Formula	Symmetry	Case	Method	Result
tetragonal K3TaNb2O9	P4mm	+2% uniaxial strain along [110]	DFT (PBEsol)	atomic volume 12.8 Å3/atom
tetragonal Sr2TiIrO6	P4/mmm	-	MACE-MPA-0 (machine-learned potential)	formation enthalpy -2.52 eV per atom